Calculated properties

When a ScNiGa2/c-BN(110) Schottky contact is calculated with r2SCAN with HSE06 band edges (remark: this method failed its lab check), the electron barrier is 2.11 eV and the hole barrier is 3.67 eV. We ran r2SCAN with HSE06 band edges on Er3Si5 on O-terminated diamond(111) (remark: this method failed its lab check; 4f levels left out) and found that its electron barrier is 4.25 eV and its hole barrier is 1.05 eV. When P21/c Sr2B2O5(101) on Cmcm Ta3N5(001) is calculated with r2SCAN+rVV10 with HSE06 band edges, the valence offset (film less substrate) is -2.34 eV and the conduction offset (film less substrate) is 1.59 eV. We ran r2SCAN+rVV10 with HSE06 band edges on Pm-3m LaMg(100) on Pna21 MgSiN2(100) (remark: this method failed a lab check: a barrier's change between two metals on one substrate) and found that its electron barrier is 2.67 eV and its hole barrier is 2.91 eV.